r2SCAN predicts that Ag2Ta3TeS6 in Amm2 has an Im ε_inter at ħω = 0.5 eV of 8.3, an Im ε_inter at ħω = 0.75 eV of 0.54, an Im ε_inter at ħω = 1 eV of 0.71, an Im ε_inter at ħω = 1.25 eV of 0.84, an Im ε_inter at ħω = 1.5 eV of 5.1 and an Im ε_inter at ħω = 2 eV of 9.3.
r2SCAN predicts that Y2PdCu in P4/mmm has an Im ε_inter at ħω = 3 eV of 5.8 and an Im ε_inter at ħω = 5 eV of 11.